Computed values

The point defect Mo_Ru in Al5CoNi2Ru2 (No. 123) (on 1 of 8 sublattice sites) was studied in DFT (PBEsol) (remark: doubtful: the cell isn't fully relaxed), where its substitution energy equals 1.90 eV.